hybrid DFT (HSE06) predicts that an In dangling bond (backed by two As and two O) with Si in place of the In near the interface of Al2O3 on In-terminated InAs(001) (distance into InAs from interface 1: 1.0 Å (upper cation-terminated (001) face of InAs, Al$_{2}$O$_{3}$ overlayer)) (remark: one site in one model; shallow levels aren't counted) has a q (E$_{VBM}$ ≤ E$_{F}$ ≤ E$_{CBM}$, InAs) of 2 e.